Task: estimate the r²SCAN+rVV10 result for OH-covered am-Al<sub>2</sub>O<sub>3</sub> in a rearranged geometry, with 3.6 × 10¹⁴ OH/cm² replaced by F (1.11 nm² surface cell) (remark: a rebuilt layer, which a real surface needn't reach; one patch of a glass that a learned potential made).
Answer: mean Bader charge of added F bonded to 1 Al -0.88 e and mean length of the F-Al bonds formed by added F with Al coordination number 1 1.687 Å

Task: estimate the CCSD(T)//PBE0-D3(BJ) result for the gas-phase reaction Zn(C2H5)F → Zn(C2H5) + F (remark: not checked against measurements).
Answer: heat of reaction, ΔH, at 298 K 541.4 kJ mol⁻¹

Q: What does HSE06 on r²SCAN geometries give for a Zn atom (bonded to 3 O and 1 H; to 4 O without the defect; 1.77 Å from the defect) at an O vacancy holding one H (charge +1; as H on metal; the missing O was bonded to 2 In, 1 Ga and 1 Zn; nearest metals Ga at 1.7 Å, Zn at 2.0 Å, In at 2.6 Å, In at 2.9 Å and Ga at 3.2 Å) in a-InGaZnO<sub>4</sub> (low density, 5.53 g/cc) (remark: such values missed their lab check; a learned potential made the glass)?
A: The ⁶⁷Zn quadrupole coupling constant (C_Q) is -25.4 MHz.

Q: What does RPBE-D3//r²SCAN+rVV10 give for C2H6 adsorbed on fluorinated monoclinic HfO2(001), with 7.6 bridging F per nm² (coverage 0.95 per nm², intact) (remark: not checked against measurements; one of several forms of this termination; the surface is metastable, as it has a lower form)?
A: The adsorption energy (negative if bound) is -0.29 eV.

Task: estimate the LAK on r²SCAN geometries result for an O atom (bonded to 1 In and 2 Ga; 2.95 Å from the defect) at an O vacancy (charge +2; the missing O was bonded to 3 Ga; nearest metals Ga at 2.0 Å, Ga at 2.2 Å, Ga at 2.3 Å, Ga at 3.2 Å and Ga at 3.9 Å) in amorphous InGaO_x (In/Ga = 1/5) (remark: such values missed their lab check; a learned potential made the glass).
Answer: C_Q(¹⁷O) 4.93 MHz

Q: What does optB88-vdW//rev-vdW-DF2 give for the bond-breaking step MoF<sub>6</sub>* → MoF<sub>5</sub>* + F* on fluorine-precovered molybdenum (110), 7.1 F nm⁻² (surface cell area 1.12 nm²) (remark: the same calculation in rev-vdW-DF2 missed its lab check on clean surfaces' barriers; the layer rearranges into a higher form than its reference, and a lower one may exist; an adsorbed state may be short-lived; no saddle, as the path falls straight to the products; further bonds break past the saddle)?
A: The barrier along the proposed path, relative to the adsorbed reactant is 0.07 eV.

Task: estimate the HSE06 on r²SCAN geometries result for an In atom (neighbours O at 2.04, 2.08, 2.12 and 2.13 Å; nearest metal Zn at 3.07 Å; 2.02 Å from the defect) at an O vacancy (charge +1; the missing O was bonded to 3 In; nearest metals In at 2.0 Å, In at 2.0 Å, In at 2.2 Å, Zn at 3.2 Å and Zn at 3.2 Å) in amorphous InZnO_x (In/Zn = 1/5) (remark: a learned potential made the glass; it may ionize in a larger cell; this form is never the stable one in HSE06).
Answer: s-orbital spin population in the atom's PAW sphere 0.007 electrons, p contribution to the atom's net spin in its projector augmented-wave (PAW) sphere 0.004 electrons and on-site d spin population (PAW sphere) 0.004 electrons

Task: estimate the PBEsol ΔSCF on r²SCAN+rVV10 geometries result for a C atom (bonded to 3 H and N; C-N 1.45 Å; one of 2 alike) of intact adsorbed Ta(NMe2)5 on bare CoSi2(111), ending in a Si-Co-Si trilayer (coverage 0.91 per nm²) (remark: not checked against measurements; at best metastable, as a reacted form is lower; the hole is probably overscreened in this small cell; a charge-transfer final state, so the main line may lie higher).
Answer: C 1s core-level shift (CLS) referenced to C bonded to 3 H and N in a free Ta(NMe2)5 molecule, with the adsorbate-free substrate's work function added 1.09 eV

Q: What does r²SCAN+rVV10 give for BF<sub>3</sub> adsorbed on CH<sub>3</sub>-terminated Si(111), with one CH<sub>3</sub> on each top Si atom (adsorbed without dissociation, 0.87/nm²) (remark: not checked against measurements; at best metastable, as a reacted form is lower in r2SCAN+rVV10)?
A: The adsorption energy (negative if bound) is -0.22 eV.

Q: What does transition-state theory on optB88-vdW//r²SCAN+rVV10 give for the reaction O-H* + MoOCl4 → O-MoOCl3* + HCl on 4H-SiC(0001), with one OH on each top Si atom (0.98 nm² cell, gas at 10 Pa) (remark: r2SCAN+rVV10 missed its lab check on sticking probabilities; a higher saddle may lie on the way; an electron probably moves on adsorption; on the hexagonally stacked one of this polytype's two terraces)?
A: The base-10 logarithm of the per-site net rate in s⁻¹ at 150 °C, assuming no competing reactions is -6.8, the base-10 logarithm of the per-site net rate in s⁻¹ at 250 °C, assuming no competing reactions is -5.8, the base-10 logarithm of the per-site net rate in s⁻¹ at 350 °C, assuming no competing reactions is -5.2 and the base-10 logarithm of the per-site net rate in s⁻¹ at 450 °C, assuming no competing reactions is -4.6.

Q: What does r²SCAN+rVV10 give for HfCp(NMe2)3 adsorbed on Co(0001), with a full layer of H in fcc hollows (adsorbed without dissociation, 1.19/nm²)?
A: The Q<sub>Bader</sub>(adsorbate), net is 0.05 e, the adsorbate-induced work function change is -0.56 eV and the size of the Hirshfeld-partitioned spin moment on the adsorbed species is 0.02 μB.

Q: What does r²SCAN on r²SCAN+rVV10 geometries give for reacted GeCl4 (split into ClGe (on Ru) and 3 × Cl (on Ru)) on clean (0001) surface of ruthenium (coverage 0.99 × 10¹⁴ cm⁻²) (remark: other products may be lower)?
A: The Φ (with adsorbate) is 5.29 eV.

Task: estimate the PBE0-D3(BJ)/SMD//B3LYP-D4 with no outer waters result for the aqueous conversion of [Zn(CH3O3S)(H2O)5]⁺ (octahedral, singlet, ligand bound by 1 sulfuryl O) to [Zn(CH3O3S)(H2O)4]⁺ (trigonal bipyramidal, singlet, ligand bound by 1 sulfuryl O) (balanced by liquid water; ligand, in any protonation state: methanesulfonate) (remark: not checked against measurements).
Answer: standard Gibbs energy difference (products − reactants) at 25 °C 6.7 kJ mol⁻¹

Task: estimate the B3LYP-D4/C-PCM with 12 explicit outer waters result for the water-solvated [Ti(C<sub>5</sub>HF<sub>6</sub>O<sub>2</sub>)(OH)<sub>3</sub>(H<sub>2</sub>O)] complex (octahedral, singlet, ligand bound by 2 carbonyl O; ligand, in any protonation state: hexafluoroacetylacetonate).
Answer: mean bond length from Ti to the ligand's carbonyl O 2.135 Å, mean bond length ⟨Ti–OH⟩ 1.841 Å, mean Ti–O(aqua) distance 2.141 Å, total number of HBs donated to the outer solvating waters 5 and number of H-bonds accepted by the solute from the outer waters 5

Task: estimate the r²SCAN+rVV10 result for a shorted capacitor of wurtzite Al0.67Sc0.33N (0001) between Pt(111) electrodes (12 cation planes thick, ordered alloy with zigzag chains of the rarer cation, fcc Pt strained to fit the film, abrupt single-domain model, planes counted from the interface that the polarization points away from) (remark: not checked against measurements).
Answer: layer-averaged cation Bader charge (cation layer 1) 2.23 e, layer-averaged cation Bader charge (cation layer 2) 2.23 e, layer-averaged cation Bader charge (cation layer 3) 2.23 e, layer-averaged cation Bader charge (cation layer 4) 2.23 e, layer-averaged cation Bader charge (cation layer 5) 2.23 e and layer-averaged cation Bader charge (cation layer 6) 2.23 e

Task: estimate the transition-state theory on HSE06-D3(BJ)//r²SCAN+rVV10 result for the reaction O-H* + HfCp2Me2 → O-Hf(C5H5)Me2* + CpH (HfCp2Me2 = bis(cyclopentadienyl)dimethylhafnium) on amorphous SiO<sub>2</sub> with 4.1 OH/nm² (at a gas pressure of 10 Pa, in a 1.45 nm² simulation cell) (remark: r2SCAN+rVV10 missed its lab check on sticking probabilities; one patch of a glass that a learned potential made; the saddle may be that of another motion; the slab has a lower form; with estimated vibrations).
Answer: lg(k/s⁻¹) for the reaction starting from the adsorbed state, 250 °C -3.1

Task: estimate the r²SCAN result for N<sub>i</sub> in ZnSe.
Answer: d<sub>min</sub>(N–Se), q = +1 1.76 Å, d<sub>min</sub>(N–Se), q = 0 1.84 Å and d<sub>min</sub>(N–Zn), q = -1 1.87 Å

Q: What does PBEsol on HSE06 geometries give for a Si dangling bond (backed by three O) with added O (charge -1; 3.0 Å into the amorphous SiO2 from the interface; nearest its centre are O at 0.8 Å, Si at 0.8 Å and H at 1.6 Å) in a stack of Si(001)–SiO<sub>2</sub> interface (remark: atoms' shifts narrowly missed their lab check; one small model of the interface; a bond of the stack has broken)?
A: The defect-induced initial-state Si 2p binding-energy shift for one atom 3.5 Å from the defect center (higher-valued of 2 site types at that distance) is -0.47 eV, the initial-state shift in the 2p binding energy of one silicon atom caused by the defect centered 3.6 Å away is -0.60 eV, the initial-state shift in the 1s binding energy of one oxygen atom caused by the defect centered 3.7 Å away is -0.37 eV, the defect-induced O 1s core-level binding energy shift (initial-state approximation, mean of 2 atoms at 3.8 Å from the defect centre, lower-valued of 2 groups there) is -0.48 eV, the defect-induced initial-state O 1s binding-energy shift for one atom 3.8 Å from the defect center (higher-valued of 2 site types at that distance) is -0.39 eV and the initial-state shift in the 1s binding energy of one oxygen atom caused by the defect centered 3.9 Å away is -0.43 eV.

Task: estimate the rev-vdW-DF2 result for Al(CH<sub>3</sub>)<sub>3</sub>Br adsorbed on the Al-terminated (110) surface of γ-TiAl (remark: this method missed its lab check).
Answer: formation energy relative to Al(s), HBr(g), CH<sub>4</sub>(g) and H<sub>2</sub>(g) -0.13 eV

Q: What does r²SCAN-D4//ωB97X-D3(BJ) give for the gas-phase dissociative ionization e⁻ + ScH(OMe)2 → Sc(OMe)2⁺ + H + 2 e⁻ (remark: not checked against measurements)?
A: The thermochemical threshold E<sub>th</sub>(0 K) is 8.55 eV.

Q: What does r²SCAN+rVV10 give for the reaction Si-CH3 + HCl → Si-Cl + CH4 of one molecule with one Si-CH3 bond in carbon-doped oxide (SiCOH) with one CH3 for every three Si (amorphous Si<sub>30</sub>C<sub>10</sub>O<sub>55</sub>H<sub>30</sub> model) (in the reacted structure, from one site chosen for its low-lying saddle point, scissile bond 1.84 Å, target Si with a first shell of 3 O and 1 C, leaving C with 3 H and 1 Si at 111°, 111° and 111° to the scissile bond) (remark: the glass is a bond-switching model)?
A: The atoms-in-molecules (AIM) charge on the Si undergoing attack is 3.21 e and the QTAIM charge of the molecule's Cl atom is -0.77 e.

Q: What does HSE give for B<sub>Si</sub>–V<sub>Si</sub> in zinc-blende SiGe (ordered alloy, lowest-energy configuration for each charge state) (remark: not checked against measurements)?
A: The ΔE^f (q = 0, hydrostatic, ΔV/V<sub>0</sub> = -1.5%) is -209 meV, the ΔE^f (q = 0, hydrostatic, ΔV/V<sub>0</sub> = +1.5%) is 180 meV, the formation energy relative to the unstrained crystal at -2% biaxial strain in the (001) plane, most stable orientation, defect charge 0 is -536 meV, the change in defect formation energy at -1% strain under uniaxial stress along [110] for charge state 0, most favorable orientation is -174 meV and the change in defect formation energy at +1% strain under uniaxial stress along [110] for charge state 0, most favorable orientation is 29 meV.

Q: What does HSE give for a Ge dangling bond (backed by two Ge and one O) near the interface of GeO2 on Ge(001) (0.9 Å into the Ge from interface 1, total charge 0, reaction: Ge• + H2O → Ge-OH + H) (remark: one path at one site in one model; the released atom ends up bonded, not free; an end point may not be fully relaxed; the path dips below its start; not checked against measurements)?
A: The relative energy of the initial state (zero: separated neutral dangling bond and H<sub>2</sub>O gas molecule) is 0.25 eV.

Q: What does GGA-PBEsol give for Ge-doped rutile TiO<sub>2</sub> (1 Ge replacing Ti in 8 formula units) ((110)-oriented film, in-plane lattice constants fixed to those of RuO<sub>2</sub>, space group Cm (No. 8)) (remark: not checked against measurements; for one orientation of the dopants)?
A: The ω<sub>min</sub> of the optical phonons at Γ (24-atom cell, nonanalytic term excluded) is 32 cm-1 and the highest zone-centre optical phonon frequency in the 24-atom cell without LO-TO splitting is 804 cm-1.

Task: estimate the r²SCAN ΔSCF on r²SCAN+rVV10 geometries result for an O atom (bonded to C and Si, and to Al of the surface; O-C 1.44 Å, O-Si 1.95 Å, O-surface Al 1.85 Å; one of 2 alike) of intact adsorbed Si(OEt)4 on clean NiAl(110) surface (coverage 1.08 × 10¹⁴ cm⁻²) (remark: its lab check passed, but had no case like this; partly dissociated, with a bond stretched by over 18%).
Answer: Fermi-referenced O 1s XPS binding energy calibrated to a single measured peak 531.70 eV

Task: estimate the B2GP-PLYP-D3(BJ)//ωB97X-D3(BJ) result for the gas-phase dissociative electron attachment e⁻ + GeBrI2 → GeBrI⁻ + I (remark: not checked against measurements).
Answer: thermochemical threshold E<sub>th</sub>(0 K) -0.69 eV

Task: estimate the HSE06 (relaxed in HSE06) result for O interstitial in amorphous In-Zn-O (In:Zn = 2:1) (at a site where it rests at charge 0 as a peroxide ion, with O bonded to In at 2.26 Å, In at 2.31 Å, In at 2.34 Å, and O bonded to In at 2.22 Å, In at 2.33 Å, Zn at 2.47 Å, Fermi level at the conduction band minimum, against ½O2) (remark: a learned potential made the glass; not checked against measurements, and a related check on crystals missed; one site in one model).
Answer: formation energy of the defect in the 0 charge state 0.55 eV, formation energy of the defect in the -1 charge state 0.27 eV and formation energy of the defect in the -2 charge state -0.78 eV

Task: estimate the r²SCAN result for an interstitial K atom in Si-rich hydrogenated amorphous silicon nitride (a-SiN:H) containing 13 at.% H (total charge +1, sample mean over the set of cells) (remark: the glass is a bond-switching model).
Answer: M<sub>tot</sub> at the migration TS 0 μB, first-neighbor distance of K at the saddle point for migration 2.17 Å and E<sub>strain</sub>(TS) of the amorphous host, migration 4.28 eV

Task: estimate the transition-state theory with Eckart tunneling on ωB97M-V//ωB97X-D3(BJ) result for the gas-phase reaction Ru(EtCp)2 + Si(NH2)4 → Ru(NHSi(NH2)3)(EtCp) + EtCpH (second reactant: a molecular model of an amino group; surface modeled: silicon nitride; EtCpH: 1-ethylcyclopentadiene) (remark: not checked against measurements; another of the model's groups binds in the highest saddle, which may lie too low).
Answer: common logarithm of the high-pressure limiting rate coefficient in cm³ molecule⁻¹ s⁻¹ at 100 °C -43.7, common logarithm of the high-pressure limiting rate coefficient in cm³ molecule⁻¹ s⁻¹ at 200 °C -37.8, common logarithm of the high-pressure limiting rate coefficient in cm³ molecule⁻¹ s⁻¹ at 300 °C -34.0 and common logarithm of the high-pressure limiting rate coefficient in cm³ molecule⁻¹ s⁻¹ at 400 °C -31.2

Q: What does RPBE give for the bcc Mo(110) / 7.5 N atoms per nm² / CsCl-type NiAl(110) junction (listed from the bottom up, matched at 9:6 surface cells, strained by up to 2.5%, each crystal's close-packed rows turned from the last one's by 16°) (remark: the same calculation in r2SCAN missed its lab check; an idealized interface; the parted faces rebuild; a lower structure may exist)?
A: The W<sub>sep</sub> (weakest cleavage plane) is 1.67 J m⁻².

Task: estimate the ωB97X-D3(BJ) result for the gas-phase reaction HfCl4 + cyclo[OSiH2OSiH2OSiH2OSiH2] → Hf(OSiH2OSiH2OSiH2OSiH2Cl)Cl3 (second reactant: a molecular model of a siloxane ring of four Si; surface modeled: silica) (remark: the new group bends back onto the metal, which a surface may not allow).
Answer: Hf–Cl distance in the product (broken bond) 4.84 Å, residual Hf···Cl Mayer bond order in the product after cleavage of that bond 0.00, product Hf-O bond length (bond formed by the reaction) 1.93 Å, Mayer bond order of the new Hf-O bond in the product 0.98, product Si-Cl bond length (bond formed by the reaction) 2.03 Å and Mayer bond order of the new Si-Cl bond in the product 1.20

Task: estimate the harmonic transition-state theory on rev-vdW-DF2 result for the reaction cyclo[C(CH2CH3)(SiI)CHCHCHCH]* → cyclo[C(CH2CH3)(Si)CHCHCHCH]* + I* on Ni-terminated δ-Ni2Si(100) (axes b < a < c) (remark: this method missed its lab check on barriers).
Answer: log10(k<sub>f</sub>/s⁻¹) at 200 °C 11.5, log10(k<sub>f</sub>/s⁻¹) at 300 °C 11.7, log10(k<sub>f</sub>/s⁻¹) at 400 °C 11.9 and log10 of the reverse rate coefficient in s⁻¹ per surface site at 300 °C, for unit coverages of the reacting species 3.0